Computed values

* tetragonal molybdenum disilicide (MoSi2) (space group I4/mmm), random vacancies on the Si sublattice, 5.8 per 100 lattice sites, or 9% of the Si sites: PBEsol typical Mo–Mo NN distance 3.12 Å, typical interatomic distance from molybdenum to the closest silicon atom 2.55 Å, typical Si–Si NN distance 2.57 Å